First-principles data

Formula & Space group & System & Method & Remark & Result \\
\hline
α-SrSiO₃ & - & +2.4% uniaxial strain along [010], other dimensions held & DFT-LDA & - & calculated smallest direct gap 4.579 eV \\
CSi5 & C222 & +1.5% biaxial strain in the (010) plane & M05-2X & - & calculated smallest direct gap 2.558 eV \\
Cl6 Ni1 Ti1 & P-31m, no. 162 & - & HLE16 & - & calculated band gap 1.41 eV \\
Cu4 Sc3 & I4/mmm, no. 139 & - & r2SCAN+rVV10 & doubtful: it includes the strain energy of another functional's geometry & energy of formation -0.19 eV per atom \\
C2 Ta1 & P6/mmm, no. 191 & on the lattice of TaB2 & r2SCAN meta-GGA & - & mean distance to the nearest neighbour 2.002 Å; mean distance from the C site to its 3 nearest neighbours 1.786 Å \\
TiAg2Al & P4/mmm & - & HSE06 hybrid DFT & - & bulk modulus 105 GPa \\
F4 Mn1 Zn1 & P-1, no. 2 & - & PET-OMat-S (machine-learned potential) & not the ground state & bulk modulus 82 GPa \\
HfZrN2 & R-3m & - & optB88-vdW & doubtful: it includes the strain energy of another functional's geometry & energy relative to the P-6m2 structure -51.89 meV/atom \\
Au1 La3 N3 & P4/mmm, no. 123 & +0.75% uniaxial strain along [100] & HSE03+SOC & - & density of states within about 0.2 eV of the Fermi level 0.232 states/eV per atom; energy relative to the unstrained cell 0.517 meV/atom; uniaxial stress, positive in tension 1.223 GPa \\
PbTaNbO6 & P-1 & P-1 order with 67% unlike pairs & HSE06 hybrid DFT & - & volume 14.9 Å³ per atom \\
Ca3 Cd4 In2 & C2/m, no. 12 & - & PET-OMAD-S (machine-learned potential) & - & bulk modulus 43 GPa \\
Co1 Fe1 Ni1 Pd1 & P2/m, no. 10 & +1% biaxial strain in the (001) plane & CHGNet 0.3.0 (machine-learned potential) & - & energy relative to the unstrained cell 1.771 meV/atom; mean in-plane stress, positive in tension 2.239 GPa \\
Ag3 F7 Re1 & Cm, no. 8 & - & AM05 & - & calculated band gap 0.00 eV \\
Cu1 Rh2 Ti3 & P-3m1, no. 164 & - & MACE-MPA-0 (machine-learned potential) & - & elastic constant C44 22.56 GPa; Poisson's ratio (Hill average) 0.435; longitudinal speed of sound in a polycrystal 5.005 km/s; transverse speed of sound in a polycrystal 1.698 km/s; elastic Debye temperature 233.6 K \\
gamma-CsPbI3 & Pnma & -0.75% biaxial strain in the (001) plane & HSE06 hybrid DFT & - & longest distance from Cs to its first shell of neighbours 4.381 Å \\
Al1 Ni4 Sc2 Si3 & P-4m2, no. 115 & on the lattice of Y2Ni4AlSi3 & DFT (PBEsol) & - & calculated band gap 0.00 eV \\
Au5 K7 O16 Sb4 & P2, no. 3 & on the lattice of K7Ag5Sb4O16 & HSE06 hybrid DFT & - & calculated smallest direct gap 2.329 eV \\
Ca1 F6 Si1 & R-3, no. 148 & -2% uniaxial strain along [0001] & PBE0 & - & calculated smallest direct gap 10.58 eV; median energy of the optical transitions 20.26 eV \\
N & Immm, no. 71 & - & r2SCAN+D3(BJ) & doubtful & hole mass (harmonic mean over directions) 5.696 m_e \\
Ca2 Cl6 Pb1 & P-31m, no. 162 & - & PET-OMat-S+D3(BJ) (machine-learned potential) & - & volume 28.7 Å³ per atom \\
GaBP2 & Aem2 & - & rev-vdW-DF2 & - & volume 19.5 Å³ per atom \\
Au2 Ca3 Sb4 Zn2 & P-3m1, no. 164 & - & PET-MAD-S 1.6 (machine-learned potential) & - & bulk modulus 50 GPa \\
C1 Mo3 N1 Ru1 & Imm2, no. 44 & +1% uniaxial strain along [100] & vdW-DF3-opt1 & doubtful: the average over energy may be far from the value at the Fermi level itself, and can even change the other way & density of states within about 0.2 eV of the Fermi level 0.690 states/eV per atom \\
Au3 In1 Mg4 & R-3m, no. 166 & - & PET-OMAD-S (machine-learned potential) & - & volume 18.3 Å³ per atom \\
SC16 GaAs & Pa-3, no. 205 & +2.4% biaxial strain in the (001) plane, other dimensions held & r2SCANh & - & energy relative to the unstrained cell 12.12 meV/atom; mean in-plane stress, positive in tension 3.711 GPa \\
Mn8Sn & I4/mmm & - & r2SCAN meta-GGA & - & density of states within about 0.2 eV of the Fermi level 1.003 states/eV per atom \\
Au1 Mg1 Pt1 Ta1 & P4mm, no. 99 & - & PET-OMat-S (machine-learned potential) & - & energy of formation -0.51 eV per atom \\
Mg2 S1 Te1 & P-4m2, no. 115 & - & MS0 & - & volume 27.8 Å³ per atom \\
Hg1 Se1 Te3 Zn3 & Amm2, no. 38 & - & r2SCAN meta-GGA & - & mean electron mass 0.10 electron masses \\
Hf1 Si8 Ta2 Ti1 & P2, no. 3 & - & DFT-LDA & - & density of states within about 0.4 eV of the Fermi level 0.277 states/eV per atom \\
3R-LaCuO₂ & - & - & r2SCAN+D4 & - & mean electron mass 0.74 electron masses \\
As1 Ba1 O6 V1 & P-31m, no. 162 & - & LDA+U & doubtful: it includes the strain energy of another functional's geometry & energy relative to the P312 order -16.36 meV/atom \\